Calculated properties

OH-terminated amorphous Al2O3 (7.2 OH nm⁻²), reaction MoO2Br2 → MoO2Br* + Br* at a full inhibitor layer of bis(dimethylamino)dimethylsilane (bound by SiMe2(NMe2)2 + H* → SiC4H12N* + C2H7N; 1.8 per nm²), less one molecule per cell,, 1.11 nm² cell, gas at 10 Pa; transition-state theory on HSE06-D3(BJ)//r2SCAN+rVV10 (remark: not checked against measurements; one patch of a glass that a learned potential made; the product can fall back, so it assumes a further step that takes 1 s; the slab has a lower form; with estimated vibrations); base-10 logarithm of the per-site net rate in s⁻¹ at 250 °C, assuming no competing reactions: -3.9; base-10 logarithm of the per-site net rate in s⁻¹ at 400 °C, assuming no competing reactions: -4.6; base-10 logarithm of the per-site net rate in s⁻¹ at 550 °C, assuming no competing reactions: -6.3
OH-terminated amorphous SiO2 (4.1 OH nm⁻²), reaction O-[C3H9Si]* + CoCp2 → O-Co(C5H5)* + [C3H9Si]C5H5 (CoCp2 = bis(cyclopentadienyl)cobalt) at a full inhibitor layer of (dimethylamino)trimethylsilane (bound by SiMe3(NMe2) + H* → SiC3H9* + C2H7N; 2.8 per nm²), 1.45 nm² cell, gas at 10 Pa; transition-state theory on optB88-vdW//r2SCAN+rVV10 (remark: not checked against measurements; from a constrained structure, not a true saddle; one patch of a glass that a learned potential made; the final products' energy is unknown; the slab has a lower form; with estimated vibrations); base-10 logarithm of the per-site net rate in s⁻¹ at 150 °C, assuming no competing reactions: -34.5; base-10 logarithm of the per-site net rate in s⁻¹ at 250 °C, assuming no competing reactions: -28.1; base-10 logarithm of the per-site net rate in s⁻¹ at 350 °C, assuming no competing reactions: -23.8
OH-terminated amorphous HfO2 (6.7 OH nm⁻²), reaction [C6H5S]* + Hf(NMe2)4 → NMe2* + [C6H5S]Hf(NMe2)3 (Hf(NMe2)4 = tetrakis(dimethylamido)hafnium) at a full inhibitor layer of benzenethiol (bound by PhSH + OH* → C6H5S* + H2O; 4.2 per nm²), less one molecule per cell,, 1.19 nm² cell, gas at 10 Pa; transition-state theory on rev-vdW-DF2//r2SCAN+rVV10 (remark: not checked against measurements; from a constrained structure, not a true saddle; one patch of a glass that a learned potential made; the separated products may be too high; the true top may be higher; with estimated vibrations); base-10 logarithm of the per-site net rate in s⁻¹ at 150 °C, assuming no competing reactions: -1.2; base-10 logarithm of the per-site net rate in s⁻¹ at 250 °C, assuming no competing reactions: -2.1; base-10 logarithm of the per-site net rate in s⁻¹ at 350 °C, assuming no competing reactions: -2.8
bare W(110), reaction HfCp(NMe2)3 → C11H22HfN3* + H* (by C-H scission; HfCp(NMe2)3 = (cyclopentadienyl)tris(dimethylamido)hafnium) at a full inhibitor layer of aniline (bound by aniline → C6H6N* + ½ H2; 2.0 per nm²), 1.48 nm² cell, gas at 10 Pa; transition-state theory on rev-vdW-DF2//r2SCAN+rVV10 (remark: not checked against measurements; assumes that the H is carried off; its electronic state is in doubt; with estimated vibrations); base-10 logarithm of the per-site net rate in s⁻¹ at 150 °C, assuming no competing reactions: -2.5; base-10 logarithm of the per-site net rate in s⁻¹ at 250 °C, assuming no competing reactions: -3.4; base-10 logarithm of the per-site net rate in s⁻¹ at 350 °C, assuming no competing reactions: -4.0
a-Si3N4 with 4.3 NH2/nm² and 4.3 NH/nm², reaction N-H* + AsH3 → N-AsH2* + H2, 1.16 nm² cell, gas at 10 Pa; transition-state theory on optB88-vdW//r2SCAN+rVV10 (remark: r2SCAN+rVV10 missed its lab check on sticking probabilities; its edge-sharing tetrahedra may be unusually reactive; one patch of a glass that a learned potential made; the saddle covers only part of the step; the slab has a lower form); base-10 logarithm of the per-site net rate in s⁻¹ at 150 °C, assuming no competing reactions: -21.2; base-10 logarithm of the per-site net rate in s⁻¹ at 250 °C, assuming no competing reactions: -17.1; base-10 logarithm of the per-site net rate in s⁻¹ at 350 °C, assuming no competing reactions: -14.3; base-10 logarithm of the per-site net rate in s⁻¹ at 450 °C, assuming no competing reactions: -12.3
clean Ru(0001) surface, reaction [CH3O3S]* + Ru(EtCp)2 → EtCp* + [CH3O3S]Ru(EtCp)* (Ru(EtCp)2 = bis(ethylcyclopentadienyl)ruthenium) at a full inhibitor layer of methanesulfonic acid (bound by MeSO3H → CH3SO3* + ½ H2; 5.7 per nm²), less one molecule per cell,, 1.57 nm² cell, gas at 10 Pa; transition-state theory on optB88-vdW//r2SCAN+rVV10 (remark: not checked against measurements; from a constrained structure, not a true saddle; the final products' energy is unknown; with estimated vibrations); base-10 logarithm of the per-site net rate in s⁻¹ at 150 °C, assuming no competing reactions: -70.2; base-10 logarithm of the per-site net rate in s⁻¹ at 250 °C, assuming no competing reactions: -57.1; base-10 logarithm of the per-site net rate in s⁻¹ at 350 °C, assuming no competing reactions: -48.2
clean Mo(110) surface, reaction MoO2Cl2 → MoO2Cl* + Cl* at a full inhibitor layer of butyl(dimethylamino)dimethylsilane (bound by SiMe2(nBu)(NMe2) → SiC8H20N* + ½ H2; 2.0 per nm²), less one molecule per cell,, 1.54 nm² cell, gas at 10 Pa; transition-state theory on r2SCAN+rVV10 (remark: not checked against measurements; an upper limit; with estimated vibrations); base-10 logarithm of the per-site net rate in s⁻¹ at 250 °C, assuming no competing reactions: 4.2; base-10 logarithm of the per-site net rate in s⁻¹ at 400 °C, assuming no competing reactions: 4.2; base-10 logarithm of the per-site net rate in s⁻¹ at 550 °C, assuming no competing reactions: 4.1
bare TiN(100), reaction MoO2Cl2 → MoO2Cl* + Cl* at a full inhibitor layer of HCOOH (bound by HCOOH → CHO2* + ½ H2; 5.6 per nm²), 1.78 nm² cell, gas at 10 Pa; transition-state theory on r2SCAN+rVV10 (remark: not checked against measurements; from a constrained structure, not a true saddle; other bonds change too; the inhibitors move aside, over an unknown barrier; the product can fall back, so it assumes a further step that takes 1 s; with estimated vibrations); base-10 logarithm of the per-site net rate in s⁻¹ at 250 °C, assuming no competing reactions: -14.9; base-10 logarithm of the per-site net rate in s⁻¹ at 400 °C, assuming no competing reactions: -14.6; base-10 logarithm of the per-site net rate in s⁻¹ at 550 °C, assuming no competing reactions: -14.5